Calculated properties

the aqueous oxidation of the Si-Ge bond of SiH(GeH3)2-GeH3 (a cluster model of SiGe) by H2O2 with NH3, 3 further explicit waters, etchant at 1 mol/L, its parts already together, multistep oxidation | PBE0-D3(BJ)/SMD//B3LYP-D4 (remark: this method missed its lab check) | G(reactant complex) − G(separated reactants) at 25 °C 25.7 kJ mol⁻¹ | ΔG‡(TS1) vs. separated reactants (Si–O formation, 25 °C) 67.6 kJ mol⁻¹ | ΔGIM relative to the sum of the isolated reactants (adduct intermediate, T = 25 °C) 57.6 kJ mol⁻¹ | ΔG(TS2) vs. separated reactants (Ge–O forming, Si–Ge and O–O breaking, 25 °C) 74.2 kJ mol⁻¹ | product-complex free energy at 25 °C, referenced to the free reactants -367.1 kJ mol⁻¹
Hf–O rupture in Hf(OH)3–OZr(OH)3 by HF2⁻ in aqueous medium (cluster model, doped or mixed HfO2), microsolvated by 3 extra waters, 1 mol/L etchant, metal binds the entering ligand first | LC-ωPBE-D3(BJ)/SMD//B3LYP-D4 (remark: this method missed its lab check; includes the metal's uptake of water; the metal may hold too few waters; forms with a further bridge, which can be much lower, were left out) | G(reactant complex) − G(separated reactants) at 25 °C -65.3 kJ mol⁻¹ | relative Gibbs energy of TS1 (Hf-F bond forming and H transfer, 25 °C, separated reactants taken as zero) -53.1 kJ mol⁻¹ | relative Gibbs energy of intermediate 1 (bond intact, new group other than H2O on the metal center, 25 °C, separated reactants = 0) -126.2 kJ mol⁻¹ | Gibbs energy at 25 °C of the second transition state, where the hafnium–fluorine bond forms, referenced to infinitely separated reactants -94.5 kJ mol⁻¹ | ΔG of the second intermediate vs. separated reactants (bond intact, new ligand other than H2O on the metal, 25 °C) -166.2 kJ mol⁻¹ | G(TS3, Hf-O breaking) − ΣG(isolated reactants) at 25 °C -110.2 kJ mol⁻¹
the aqueous cleavage of the Si-O bond of Si-OH at a corner of the cage Si4O6, whose other corners bear H (a cluster model of SiO2) by acid hydrolysis with H3O⁺, 3 further explicit waters, etchant at 1 mol/L, associative path | LC-ωPBE-D3(BJ)/SMD//B3LYP-D4 (remark: this method missed its lab check; probably too high, as the hydronium must stay beside the bond) | G(reactant complex) − G(separated reactants) at 25 °C 32.9 kJ mol⁻¹ | ΔG‡(TS1) vs. separated reactants (Si–O formation, 25 °C) 71.1 kJ mol⁻¹ | ΔG for forming the first intermediate, an adduct, from the separate reactants at 25 °C 59.7 kJ mol⁻¹ | free energy of the hydrogen-transfer transition state TS2 with respect to the isolated reactants at 25 °C 63.6 kJ mol⁻¹ | ΔG(IM2) relative to isolated reactants (adduct, T = 25 °C) 62.4 kJ mol⁻¹ | TS3 free energy referenced to the free reactants (H transfer, 25 °C) 71.3 kJ mol⁻¹
aqueous cleavage of the Si-O bond of Si-OH at a corner of the cube Si8O12, whose other corners bear H (a cluster model of SiO2) by HF2⁻, extra explicit waters: 3, etchant: 1 M, mechanism: associative | ωB97M-V/C-PCM//B3LYP-D4 (remark: this method missed its lab check) | G(reactant complex) − G(separated reactants) at 25 °C 25.0 kJ mol⁻¹ | ΔG‡(TS1) vs. separated reactants (Si–F formation, 25 °C) 54.6 kJ mol⁻¹ | ΔG for forming the first intermediate, an adduct, from the separate reactants at 25 °C 40.4 kJ mol⁻¹ | ΔG(TS2, 2 H transfers) vs. separated reactants at 25 °C 66.3 kJ mol⁻¹ | ΔG(IM2) relative to isolated reactants (adduct, T = 25 °C) 50.1 kJ mol⁻¹ | G(TS3, Si-O breaking) − ΣG(isolated reactants) at 25 °C 59.3 kJ mol⁻¹
breaking of the silicon–germanium bond of Si(GeH3)2(OH)-GeH3, a cluster mimicking SiGe, by the F⁻ anion with the NH4⁺ cation in water, extra explicit H2O: 3, etchant: 1 mol/L, preassociated, mechanism: associative | r2SCAN-D4/SMD//B3LYP-D4 (remark: this method missed its lab check) | G(reactant complex) − G(separated reactants) at 25 °C 13.1 kJ mol⁻¹ | ΔG for forming the first intermediate, an adduct, from the separate reactants at 25 °C 30.9 kJ mol⁻¹ | ΔG_TS2 relative to the free reactants (Si-Ge breaking, T = 25 °C) 47.8 kJ mol⁻¹ | Gibbs energy of the 2nd intermediate with respect to the infinitely separated reactants at 25 °C (bond ruptured, new group attached to the centre) 36.2 kJ mol⁻¹ | TS3 free energy referenced to the free reactants (H transfer, 25 °C) 29.0 kJ mol⁻¹ | product-complex free energy at 25 °C, referenced to the free reactants -48.6 kJ mol⁻¹
HF-induced Si-Cl cleavage in Si(SiH3)3-Cl (halogen-etched Si cluster model, aqueous), extra explicit waters: 4, etchant: 1 M, mechanism: associative | ωB97M-V/C-PCM//B3LYP-D4 (remark: this method missed its lab check) | G(reactant complex) − G(separated reactants) at 25 °C 35.2 kJ mol⁻¹ | relative Gibbs energy of TS1 (Si-F bond forming and H transfer, 25 °C, separated reactants taken as zero) 40.5 kJ mol⁻¹ | ΔGIM relative to the sum of the isolated reactants (adduct intermediate, T = 25 °C) 17.5 kJ mol⁻¹ | ΔG_TS2 relative to the free reactants (Si-Cl breaking, T = 25 °C) 47.1 kJ mol⁻¹ | product-complex free energy at 25 °C, referenced to the free reactants -0.2 kJ mol⁻¹
reaction in which two HF molecules split the Si–O bond of Si(CH3)2(OH)–OSiH3 (a cluster model of a low-dielectric-constant organosilicate) in water, extra explicit H2O: 3, etchant: 1 mol/L, preassociated, mechanism: associative | PBE0-D3(BJ)/SMD//B3LYP-D4 (remark: this method missed its lab check) | G(reactant complex) − G(separated reactants) at 25 °C 20.1 kJ mol⁻¹ | first transition-state Gibbs energy referenced to infinitely separated reactants (silicon–fluorine bond formation and 4 hydrogen transfers, 25 °C) 79.5 kJ mol⁻¹ | ΔGIM relative to the sum of the isolated reactants (adduct intermediate, T = 25 °C) 57.0 kJ mol⁻¹ | relative Gibbs energy of TS2 at 25 °C (Si-O cleavage and 2 H transfers, separated reactants set to zero) 80.1 kJ mol⁻¹ | product-complex free energy at 25 °C, referenced to the free reactants 12.1 kJ mol⁻¹
cleavage of Hf–O in Hf(OH)3–OY(OH)2(H2O) by HF and H3O⁺ (aq.), doped or mixed HfO2 cluster model, 3 more waters included explicitly, 1 mol dm⁻³ etchant with its components already associated, metal first takes up the new ligand | ωB97M-V/C-PCM//B3LYP-D4 (remark: this method missed its lab check; includes the metal's uptake of water; the metal may hold too few waters; forms with a further bridge, which can be much lower, were left out) | G(reactant complex) − G(separated reactants) at 25 °C -251.3 kJ mol⁻¹ | product-complex free energy at 25 °C, referenced to the free reactants -277.0 kJ mol⁻¹